crystal; space group; system; method; remark; result
MoW2; Cmme; -; LDA; -; density of states within about 0.2 eV of the Fermi level 0.537 states/eV per atom
Al3Zn2; C2/m; -; PBEsol; -; density of states within about 0.2 eV of the Fermi level 0.355 states/eV per atom
SrBaOsO4; I4mm; -; r2SCAN; -; density of states within about 0.2 eV of the Fermi level 0.424 states/eV per atom
ScRuFe2O6; R3; +0.75% shear strain between [0001] and [11-20]; PBEsol; doubtful; "density of states within about 0.2 eV of the Fermi level 0.397 states/eV per atom; spin polarisation near the Fermi level -66.84 %"